Calculated properties

YHOSe in P21/m by r2SCAN+D3(BJ) (remark: doubtful: it includes the strain energy of another functional's geometry) -> ΔH_f -2.22 eV atom⁻¹
MoNaCsCl6 in P312, biaxial ε_∥ = +1.2%, (0001) plane by r2SCAN -> minimum optical phonon frequency ω_min at the Γ point (imaginary modes negative) 19.36 cm⁻¹